{"formula": "SrAgSF", "sg": "No. 129", "xc": "DFT-r2SCAN", "calculated electronic band gap [eV]": 1.70}
{"formula": "RbTl4F5", "sg": "No. 82", "xc": "PBE0", "calculated Eg^dir [eV]": 4.34, "calculated density [g/cc]": 5.93, "decomposition energy ΔEd (compound minus competing phases) [meV/atom]": 63}
{"formula": "hexagonal La(OH)3", "sg": "P63/m", "xc": "DFT-HSE06", "calculated electronic band gap [eV]": 5.41}
{"formula": "NaIrSe2", "sg": "No. 227", "xc": "DFT-r2SCAN", "formation energy from the elements [eV/atom]": -0.71}